First-principles data

1. wurtzite ZnTe [P63mc]: r²SCAN magnetic moment 0.0 μB/atom